Task: estimate the r²SCAN result for a Ga atom (neighbours O at 1.82, 1.84, 1.88 and 1.89 Å; nearest metal Zn at 3.06 Å; 4.66 Å from the defect) at an O vacancy (charge +1; the missing O was bonded to 2 Ga and 2 Zn; nearest metals Ga at 1.8 Å, Ga at 2.0 Å, Zn at 2.5 Å, Zn at 2.5 Å and Zn at 2.8 Å) in gallium zinc oxide (amorphous, 2 Ga per 1 Zn) (remark: a learned potential made the glass; this form is never the stable one in HSE06).
Answer: net s spin on the atom (in its PAW sphere) 0.002 electrons, net p spin on the atom (in its PAW sphere) 0.001 electrons and net d spin on the atom (in its PAW sphere) 0.000 electrons

Task: estimate the LAK on r2SCAN geometries result for a Zn atom (neighbours O at 1.89, 1.89 and 1.91 Å; H at 1.86 Å; nearest metal Zn at 3.04 Å; 1.86 Å from the defect) at an O vacancy holding two H (charge +1; as H2; the missing O was bonded to 2 In, 1 Ga and 1 Zn; nearest metals Zn at 2.3 Å, In at 2.3 Å, In at 2.5 Å, Ga at 2.5 Å and In at 3.3 Å) in amorphous InGaZnO_x (In/Ga/Zn molar ratio 1/2/1) (remark: a learned potential made the glass; this form is never the stable one in HSE06).
Answer: net s spin on the atom (in its PAW sphere) 0.012 electrons, net p spin on the atom (in its PAW sphere) 0.030 electrons and net d spin on the atom (in its PAW sphere) 0.014 electrons

Q: What does LAK on r2SCAN geometries give for a Ga atom (neighbours O at 1.85, 1.88, 1.92 and 2.00 Å; nearest metal Ga at 3.18 Å; 1.77 Å from the defect) at an O vacancy (charge +1; the missing O was bonded to 1 In and 2 Ga; nearest metals Ga at 1.8 Å, In at 2.0 Å, Ga at 2.5 Å, Ga at 3.4 Å and Ga at 3.5 Å) in amorphous In-Ga oxide (In:Ga = 1:5) (remark: a learned potential made the glass)?
A: The net s spin on the atom (in its PAW sphere) is 0.024 electrons, the net p spin on the atom (in its PAW sphere) is 0.016 electrons and the net d spin on the atom (in its PAW sphere) is 0.004 electrons.

Task: estimate the LAK on r2SCAN geometries result for an O atom (neighbours Ga at 1.82 Å (which has 3 O), In at 2.10 Å (6 O), In at 2.28 Å (5 O); 3.13 Å from the defect) at an O vacancy (charge +1; the missing O was bonded to 2 In and 1 Ga; nearest metals Ga at 1.6 Å, In at 2.5 Å, In at 2.6 Å, Zn at 2.9 Å and Ga at 2.9 Å) in amorphous InGaZnO_x (In/Ga/Zn molar ratio 2/3/1) (remark: a learned potential made the glass; this form is never the stable one in HSE06).
Answer: net s spin on the atom (in its PAW sphere) 0.007 electrons and net p spin on the atom (in its PAW sphere) 0.070 electrons

Q: What does HSE06 on r2SCAN geometries give for an In atom (neighbours O at 2.12, 2.13, 2.17 and 2.26 Å; nearest metal In at 3.16 Å; 2.06 Å from the defect) with the most spin in its sphere at an O vacancy (charge +1; the missing O was bonded to 2 In and 1 Zn; nearest metals In at 2.1 Å, In at 2.3 Å, Zn at 2.3 Å, In at 3.0 Å and In at 3.2 Å) in amorphous InGaZnO_x (In/Ga/Zn molar ratio 2/1/3) (remark: a learned potential made the glass; this form is never the stable one in HSE06)?
A: The net s spin on the atom (in its PAW sphere) is 0.125 electrons, the net p spin on the atom (in its PAW sphere) is 0.073 electrons and the net d spin on the atom (in its PAW sphere) is 0.008 electrons.

Q: What does r²SCAN give for an O atom (neighbours Ga at 1.89 Å (which has 4 O), Zn at 2.01 Å (5 O), Zn at 2.12 Å (5 O), In at 2.27 Å (6 O); 2.49 Å from the defect) at interstitial H (charge 0; as H on metal; nearest metals Zn at 1.7 Å, Zn at 2.3 Å, In at 2.7 Å, Ga at 2.7 Å and Zn at 3.0 Å) in amorphous InGaZnO_x (In/Ga/Zn molar ratio 1/1/2) (remark: a learned potential made the glass; this form is never the stable one in HSE06)?
A: The net s spin on the atom (in its PAW sphere) is 0.004 electrons and the net p spin on the atom (in its PAW sphere) is 0.070 electrons.

Task: estimate the LAK on r2SCAN geometries result for an O atom (neighbours Ga at 1.87 Å (which has 4 O), Ga at 1.88 Å (4 O), In at 2.12 Å (4 O); 2.82 Å from the defect) at an O vacancy (charge +1; the missing O was bonded to 1 In, 1 Ga and 1 Zn; nearest metals Ga at 1.7 Å, In at 1.9 Å, Zn at 2.0 Å, Ga at 3.2 Å and Zn at 3.5 Å) in amorphous InGaZnO_x (In/Ga/Zn molar ratio 2/1/1) (remark: a learned potential made the glass; this form is never the stable one in HSE06).
Answer: net s spin on the atom (in its PAW sphere) 0.006 electrons and net p spin on the atom (in its PAW sphere) 0.049 electrons

Q: What does r²SCAN give for an O atom (neighbours Ga at 1.85 Å (which has 4 O), Zn at 1.93 Å (3 O), Zn at 2.07 Å (4 O), Zn at 2.14 Å (4 O); 2.88 Å from the defect) at interstitial H (charge 0; as H on metal; nearest metals Zn at 1.7 Å, Zn at 1.9 Å, Ga at 3.1 Å, Zn at 3.4 Å and Ga at 3.6 Å) in gallium zinc oxide (amorphous, 1 Ga per 1 Zn) (remark: a learned potential made the glass; the structure isn't a minimum in HSE06; this form is never the stable one in HSE06)?
A: The net s spin on the atom (in its PAW sphere) is 0.002 electrons and the net p spin on the atom (in its PAW sphere) is 0.050 electrons.